Computed values

[r²SCAN] triclinic ScYTe2SeS (space group P-1): density = 5.10 g cm⁻³, cohesive energy per atom = 4.61 eV/atom
[r²SCAN] ThPtSn (space group F-43m): density = 11.55 g cm⁻³, decomposition energy ΔEd (compound minus competing phases) = -110 meV atom⁻¹, cohesive energy per atom = 6.14 eV/atom
[r²SCAN+rVV10] orthorhombic HgPo (mercury polonide) (space group Pnnm): density = 9.58 g cm⁻³, decomposition energy ΔEd (compound minus competing phases) = 15 meV atom⁻¹, electronic density of states at the Fermi level N(EF) = 0.02 per eV per atom [measured: HgPo (halite type, Fm-3m): density 11.1 g/cm³]
[r²SCAN+rVV10] tetragonal AlInCdTe4 (space group I-4): density = 5.38 g cm⁻³, decomposition energy ΔEd (compound minus competing phases) = -4 meV atom⁻¹, cohesive energy per atom = 3.03 eV/atom
[rev-vdW-DF2] orthorhombic MoTa4In4Se10 (space group Amm2): density = 7.91 g cm⁻³, decomposition energy ΔEd (compound minus competing phases) = 6 meV atom⁻¹, electronic density of states at the Fermi level N(EF) = 0.19 per eV per atom
[r²SCAN] trigonal TbPbF5 (space group P3m1): density = 7.23 g cm⁻³, decomposition energy ΔEd (compound minus competing phases) = 116 meV atom⁻¹
[r²SCAN] Sc4MgB4N3 (space group P-3m1): density = 3.78 g cm⁻³, decomposition energy ΔEd (compound minus competing phases) = 47 meV atom⁻¹, cohesive energy per atom = 6.06 eV/atom, electronic density of states at the Fermi level N(EF) = 0.14 per eV per atom
[r²SCAN] rock-salt rubidium fluoride (space group Fm-3m): density = 3.88 g cm⁻³, cohesive energy per atom = 3.68 eV/atom [measured: density 3.8665 g/cm³ (NaCl structure), cohesive energy 3.7 eV per atom (from formation heats)]